Calculated properties

rev-vdW-DF2//r2SCAN+rVV10 predicts that originally bare ZrN(100) in which 4.8 N per nm² were replaced by 3 F apiece (0.84 nm² cell) (remark: a rebuilt layer, which a real surface needn't reach) has a work function of 4.88 eV and a change in work function from the unmodified surface of 2.16 eV.
PBEsol gives the band of the O-H stretch of hydrogen-bonded OH bonded to Hf and Si (one mode per cell) at the reacting site after the step O-HfCl3* + H2 → O-HfHCl2* + HCl (earlier: HfCl4 binds at O-H and loses Cl as HCl) on α-cristobalite SiO<sub>2</sub>(101) surface with 4.9 single silanol groups per nm² (1.6 nm² cell) (remark: not checked against measurements; the product may have lower forms; rough, from few k-points) an infrared intensity (per cell, summed over both in-plane directions) of 770 km/mol.